First-principles data

* heavily Ga-doped Si3Ge (P-4m2) with 1.56% substitution on the Ge sublattice (1.9×10²⁰ cm⁻³), chemically ordered alloy, ordered neutral dopants, lattice constants fixed at pristine r2SCAN values, dopant site symmetry -42m: r2SCAN (remark: not checked against measurements) mean nearest-neighbor distance of Ga 2.381 Å, displacement of Ga from the lattice site 0.00 Å, mean nearest-neighbor distance of the replaced atom in the undoped host 2.396 Å
* 2H-CdS (P6₃mc) with Ga substituting for 1.39% of the Cd, 2.8×10²⁰ cm⁻³, neutral impurity centers of point symmetry 3m, periodically repeated, lattice vectors from the r2SCAN+rVV10 pristine crystal: r2SCAN (remark: not checked against measurements) mean nearest-neighbor distance of Ga 2.319 Å, shortest nearest-neighbor distance of Ga 2.318 Å, longest nearest-neighbor distance of Ga 2.321 Å, displacement of Ga from the lattice site 0.00 Å, mean nearest-neighbor distance of the replaced atom in the undoped host 2.534 Å